Computed values

Compound, Space group, Method, Remark, Energy relative to the P4/mmm structure [meV/atom]
LaYAl2, Amm2, vdW-DF-cx, doubtful: it includes the strain energy of another functional's geometry, 42.48
CrCo, P-6m2, MS2, doubtful: it includes the strain energy of another functional's geometry, 142.3
RuCuZn2, Fm-3m, vdW-DF3-opt2, doubtful: it includes the strain energy of another functional's geometry, 84.67